DFT results

Within DFT-HSE06, the F-Y pair (F<sub>O</sub>–Y<sub>Zr</sub>) in HfZrO<sub>4</sub> (hafnium zirconate) (Pc) (polar orthorhombic phase, Hf and Zr in alternate (001) planes, charge +1, spin 1/2, on the O site with 1 Hf and 2 Zr at a mean 2.11 Å, about C1 symmetry, nucleus: O with 2 Hf at 2.09 to 2.13 Å and 1 Zr at 2.19 Å, 2.7 Å from the atom with the most spin) (remark: a lower, rearranged state exists) is found to have an isotropic ¹⁷O hyperfine coupling a of -7.43 MHz, an axial ¹⁷O hyperfine coupling b (A∥ = a + 2b) of -7.74 MHz, a quadrupole coupling eQVzz/h of ¹⁷O of 0.84 MHz, a field-gradient asymmetry η of 0.53, a net spin on the atom (in its Voronoi cell) of 0.043 electrons and a net s spin on the atom (in its PAW sphere) of 0.001 electrons.
Within DFT-HSE06, the Si self-interstitial (Si<sub>i</sub>) in 4H-carborundum (P6<sub>3</sub>mc) (4H polytype, charge +1, spin 1/2, about C1 symmetry, nucleus: Si with 3 C at 1.84 to 1.86 Å and 6 Si at 2.31 to 2.36 Å, part of the defect, 2.36 Å from the atom with the most spin) (remark: this charge is never the stable one; probably depends on the cell's size; sensitive to the k-mesh; the isotropic part lacks core polarization) is found to have an isotropic ²⁹Si hyperfine coupling a of -20.8 MHz and an axial ²⁹Si hyperfine coupling b (A∥ = a + 2b) of -2.79 MHz.
Within harmonic transition-state theory on r2SCAN+rVV10//rev-vdW-DF2, the dissociation of adsorbed N<sub>2</sub>H<sub>4</sub> into adsorbed NH<sub>2</sub>NH and H on F-precovered Mo(321) (10.8 F atoms per nm²) (supercell area of 1.11 nm²) (remark: the same calculation in rev-vdW-DF2 missed its lab check on clean surfaces' barriers) is found to have a log10 of the backward rate constant in s⁻¹ (300 °C, per site at unit coverages) of 2.7.
Within DFT-PBEsol, the band of the antisymmetric Si-H stretch of SiH3 bonded to Si (mixed with the antisymmetric Si-H stretch of SiH3 bonded to C; one mode per cell) at the reacting site after the step Si2H6(g) → SiH3* + SiH3* (at the two atoms of one dimer (bare Si and bare C)) on Si(001)-2×1 with all other surface sites capped by H (2.4 nm² surface cell) (remark: not checked against measurements; the product may have lower forms; rough, from few k-points) is found to have an infrared intensity (per cell, summed over both in-plane directions) of 63 km/mol.
Within DD-PBE0 on HSE06 geometries, the Ca-Zn pair (Ca<sub>Al</sub>–Zn<sub>Al</sub>) in wurtzite aluminium nitride (P6<sub>3</sub>mc) (charge 0, spin 1, about C1 symmetry, nucleus: Al with 4 N at 1.86 to 1.88 Å, 5.32 Å from the atom with the most spin) (remark: the isotropic part lacks core polarization) is found to have an isotropic ²⁷Al hyperfine coupling a of -12.3 MHz and an axial ²⁷Al hyperfine coupling b (A∥ = a + 2b) of 0.38 MHz.
the reaction Ru(C2H5)Cp(CO)2* → Ru(C2H4)Cp(CO)2* + H* on Ru(10-15) precovered with 1.8 (Cp) per nm² (supercell area of 1.69 nm²) was studied in optB88-vdW//rev-vdW-DF2 (remark: the same calculation in rev-vdW-DF2 missed its lab check on clean surfaces' barriers; the barrier may be far too high, as the path may not begin at the reactant's lowest pose; it binds differently on the clean surface), where its energy of the transition state less that on the clean surface, both relative to the gas equals 0.18 eV.
Ta-site Fe (Fe<sub>Ta</sub>) in trigonal Ta<sub>2</sub>C (ditantalum carbide) (P-3m1) (element-rich limits at μ<sub>i</sub> = μ<sub>i</sub>(pure element) or where a vacancy formation energy reaches zero, other compounds neglected) was studied in PBEsol on r2SCAN geometries (remark: not checked against measurements), where its solution energy (Ta-rich, Fe from bulk Fe) equals 2.25 eV and its solution energy (C-rich, Fe from bulk Fe) equals 1.25 eV.
an excess hydrogen atom in a-W<sub>36</sub>Si<sub>14</sub>N<sub>50</sub> (single cell, highest saddle of the easiest percolating path, neighbours W 1.68, N 1.89, N 2.15 Å, no ZPE) was studied in PBEsol on rescaled r2SCAN geometries (remark: not checked against measurements; for H in metallic glasses such barriers are mostly above the measured ones; a learned potential made the glass), where its activation energy of permeation (per atom, from H2 gas) equals 0.98 eV.